Simulation summary

formula, space group, functional, formation energy from the elements [eV per atom]
MgTiNi2Bi2, R3m, PBE, -0.17
LiInF4 (lithium indium fluoride), Pbcn, SevenNet-0+D3(BJ) (machine-learned potential), -2.69